Computed values

| compound | system | method | remark | FS segregation energy on the TaN side of the fracture with respect to substitutional solute in bulk NiSi (negative favors segregation) [eV] |
|---|---|---|---|---|
| copper substituted on an Si site at the coincidence interface of Pnma NiSi(010) with Ta-terminated TaN(0001) in the WC structure | one solute per 1.42 nm² of interface, lattice-matched at 5:19 surface cells with a 7.4° twist, mismatch strain of 3.5% and -3% taken up by TaN | DFT (r2SCAN) | not checked against measurements; an idealized interface, with no sites tried inside the TaN; the host has moments that may be an artifact; the conductor would break within itself first | -0.61 |